Crystal  System  Functional  Remark  Result
AlP (F-43m) with 6.25% of the P atoms replaced by Te (1.5×10²¹ cm⁻³)  periodic charge-neutral doping, pristine r2SCAN lattice constants, SOC not included  HSE06 on r2SCAN geometries  not checked against measurements  doping-induced shift of the lowest level of the split conduction band edge -0.470 eV; spectral weight of the lowest level of the split conduction band edge 33 %; doping-induced energy shift of the second level from the bottom of the split CB edge manifold 0.006 eV; spectral weight (split conduction band edge, 2nd-lowest level) 66 %
N-doped Si3Ge (P-4m2, 3.12% of Ge sites substituted, 3.8×10²⁰ cm⁻³)  long-range-ordered alloy, q = 0 dopant with periodic images, r2SCAN lattice of the undoped host, site point group m, no SOC  DFT-r2SCAN  not checked against measurements; another form is close in energy, and other methods may prefer it; the conduction band edge is ill-defined  doping-induced energy shift of the lowest sublevel of the split minority-spin conduction band minimum -0.259 eV; spectral weight of the lowest level of the split conduction band edge (minority spin) 27 %; doping-induced shift of the second-lowest level of the split conduction band edge (minority spin) 0.090 eV; spectral weight of the second-lowest-energy component of the split conduction band minimum in the minority-spin channel 67 %